- amorphous InGaZnO4 of low density (5.24 g/cm³), In atom (bonded to 5 O; to 6 O without the defect; 2.78 Å from the defect) at an O vacancy (charge 0; the missing O was bonded to 3 In and 1 Zn; nearest metals In at 1.5 Å, In at 2.0 Å, Zn at 2.8 Å, In at 2.8 Å and In at 3.3 Å): HSE06 on r2SCAN geometries (remark: such values missed their lab check, which had only other elements; a learned potential made the glass) ¹¹⁵In NQCC (C_Q) 296 MHz